| crystal | space group | theory | remark | result |
|---|---|---|---|---|
| neptunium gold silicide NpAu₂Si₂ | #139 | r2SCAN meta-GGA | - | states at the Fermi level per eV per atom of its element (Np 6d) 0.31; states at the Fermi level per eV per atom of its element (Np 5f) 0.29; states at the Fermi level per eV per atom of its element (Au 5d) 0.067; states at the Fermi level per eV per atom of its element (Si 3p) 0.19 |
| Ni(N₂H₄)₃(NO₃)₂ | #165 | r²SCAN+rVV10 | - | elastic constant (C11) 65.9 GPa; elastic constant (C12) 36.5 GPa; elastic constant (C13) 27.5 GPa; elastic constant (C33) 75.6 GPa; elastic constant (C44) 4.8 GPa; elastic constant (C14) 0.8 GPa |
| Zr-Ni-Sn compound Zr₂NiSn | #11 | r2SCAN meta-GGA | - | colour CIELAB (L*) 72; colour CIELAB (a*) 1; colour CIELAB (b*) -1; colour CIELAB (C*) 2 |
| Y-Cu-Ag-Al compound Y₂Cu₃AgAl₄ | #115 | r2SCAN meta-GGA | - | shear modulus 44.1 GPa; Young's modulus 115 GPa; Poisson ratio 0.31; density 5.48 g/cm³; hydrostatic bulk modulus 98.3 GPa; universal anisotropy index 0.32 |
| sodium nickel gallium oxide Na₃Ni₂GaO₆ | #12 | r²SCAN+U shifted to the HSE06 gap | - | calculated onset above band gap 0.12 eV; onset of direct absorption at 10 per μm 3.30 eV; direct absorption at 589 nm 0.00 per μm; efficiency of an ideal solar cell 0.5 μm thick by direct absorption 12.4 % |
| SrNi5P3 | Cmcm | r2SCAN meta-GGA | - | states at the Fermi level per eV per atom of its element (Sr 4d) 0.26; states at the Fermi level per eV per atom of its element (Ni 3d) 0.56; states at the Fermi level per eV per atom of its element (P 3p) 0.34 |
| mercury tantalum vanadium sulfide Hg₂TaV₂S₆ | #2 | r²SCAN+rVV10 | - | states at the Fermi level per eV per atom of its element (Hg 5d) 0.005; states at the Fermi level per eV per atom of its element (Ta 5d) 0.096; states at the Fermi level per eV per atom of its element (V 3d) 1.07; states at the Fermi level per eV per atom of its element (S 3p) 0.15 |
| sodium scandium uranium selenide Na₃Sc₃USe₈ | #166 | r²SCAN+rVV10 shifted to the HSE06 gap | - | calculated onset above band gap 0.03 eV; onset of direct absorption at 10 per μm 3.72 eV; direct absorption at 589 nm 0.00 per μm; efficiency of an ideal solar cell 0.5 μm thick by direct absorption 17.8 % |
| Nb-Ni-Al compound Nb₂NiAl₃ | #194 | r2SCAN meta-GGA | metallic, and in good metals electrons carry most of the heat | electronic thermal conductivity by Wiedemann Franz at 300 K 42 W/(m K); bulk over shear modulus 1.41; longitudinal sound speed 7.36 km/s; transverse sound speed 4.44 km/s; mean sound speed 4.91 km/s; Debye temperature 596 K; minimum lattice thermal conductivity 1.5 W/(m K) |
| bismuth magnesium zirconium oxide Bi₂MgZrO₆ | #146 | r²SCAN shifted to the HSE06 gap + spin-orbit coupling | - | refractive index at long wavelengths 2.31; electronic permittivity 5.32; refractive index at 589 nm 2.41; birefringence at long wavelengths 0.065; birefringence at 589 nm 0.085; Abbe number 17 |
| Rh2Te3 | R-3c | r2SCAN meta-GGA | - | states at the Fermi level per eV per atom of its element (Rh 4d) 0.34; states at the Fermi level per eV per atom of its element (Te 5s) 0.039; states at the Fermi level per eV per atom of its element (Te 5p) 0.22 |
| V-Mn-Rh compound V₄MnRh₅ | #123 | r2SCAN meta-GGA | - | electrons per atom (filled shells, V 3d) 3.8; band centre from the Fermi level (filled shells, V 3d) -2.22 eV; electrons per atom (filled shells, Mn 3d) 5.5; band centre from the Fermi level (filled shells, Mn 3d) -3.11 eV; electrons per atom (filled shells, Rh 4d) 8.3; band centre from the Fermi level (filled shells, Rh 4d) -3.20 eV |
| Hf₂ON₂ | #1 | r2SCAN meta-GGA | - | energy above hull 2 meV/atom; cohesive energy 7.49 eV/atom; density 10.49 g/cm³; formation energy with spin-orbit coupling -2.462 eV/atom |
| nickel palladium boride NiPdB | #11 | r2SCAN meta-GGA | - | permittivity at 633 nm (ε1) -1.5; permittivity at 633 nm (ε2) 20 |
| Fr2TeO2F4 | C2/m | r²SCAN shifted to the HSE06 gap | - | refractive index at long wavelengths 1.62; electronic permittivity 2.61; refractive index at 589 nm 1.63; birefringence at long wavelengths 0.090; birefringence at 589 nm 0.096; Abbe number 58 |
| Ti2Co3Ni3 | Pmmm | r2SCAN meta-GGA | - | absorption of a small sphere in water (400 to 700 nm) 7.4 μm²/μm³; absorption of a small sphere in water (700 to 1350 nm) 2.0 μm²/μm³ |
| niobium iridium telluride Nb₂IrTe₆ | #12 | r²SCAN+rVV10 | - | electrons per atom (filled shells, Te 5p) 4.1; band centre from the Fermi level (filled shells, Te 5p) -2.99 eV |
| AlBr₂Cl | #38 | r²SCAN+rVV10 shifted to the HSE06 gap | - | onset of direct absorption at 1 per μm 5.69 eV; calculated onset above band gap 1.36 eV; onset of direct absorption at 10 per μm 6.31 eV; direct absorption at 589 nm 0.00 per μm; efficiency of an ideal solar cell 0.5 μm thick by direct absorption 0.0 % |
| strontium zinc beryllium fluoride SrZnBe₂F₈ | #12 | r2SCAN meta-GGA | - | mean Bader basin volume (Sr) 17.4 Å³; mean Bader basin volume (Zn) 8.5 Å³; mean Bader basin volume (Be) 1.3 Å³; mean Bader basin volume (F) 15.0 Å³ |
| thallium magnesium vanadium fluoride Tl₃Mg₂VF₉ | #164 | r²SCAN+U shifted to the HSE06 gap | - | refractive index at long wavelengths 1.78; electronic permittivity 3.17; refractive index at 589 nm 1.81; birefringence at long wavelengths 0.002; birefringence at 589 nm 0.002; Abbe number 34 |
| Sc-Fe-Zn compound Sc₂FeZn₃ | #166 | r2SCAN meta-GGA | - | electrons per atom (filled shells, Sc 3d) 2.1; band centre from the Fermi level (filled shells, Sc 3d) -1.54 eV; electrons per atom (filled shells, Fe 3d) 6.8; band centre from the Fermi level (filled shells, Fe 3d) -2.50 eV; electrons per atom (filled shells, Zn 3d) 9.9; band centre from the Fermi level (filled shells, Zn 3d) -7.32 eV |
| Y-Ni-Sn compound YNi₂Sn₃ | #139 | r2SCAN meta-GGA | - | interband ε2 (0.5 eV) 76; interband ε2 (0.75 eV) 38; interband ε2 (1 eV) 24; interband ε2 (1.25 eV) 20; interband ε2 (1.5 eV) 20; interband ε2 (2 eV) 18 |
| indium tin sulfide In₂SnS₄ | #63 | r2SCAN meta-GGA | - | mean Bader basin volume (In) 15.4 Å³; mean Bader basin volume (Sn) 21.6 Å³; mean Bader basin volume (S) 25.8 Å³ |
| Na₂BaSi₂O₆ | #4 | r2SCAN meta-GGA | - | electrons per atom (filled shells, Ba 5p) 5.9; band centre from the valence band top (filled shells, Ba 5p) -10.06 eV; electrons per atom (filled shells, Si 3p) 0.9; band centre from the valence band top (filled shells, Si 3p) -3.81 eV; electrons per atom (filled shells, O 2p) 5.2; band centre from the valence band top (filled shells, O 2p) -2.01 eV |